compound  symmetry  functional  maximum local magnetic moment [μ_B]  saturation magnetization [T]  min(E_non-FM) − EFM [meV per magnetic atom]
monoclinic ScIn22MoSe30S6  Cm, #8  r²SCAN+rVV10  1.99  0.00  -2